Simulation summary

Within r²SCAN, orthorhombic Ba2AgAuIn (No. 44) (remark: doubtful) is found to have a minimum first-shell distance around Ag of 2.931 angstrom.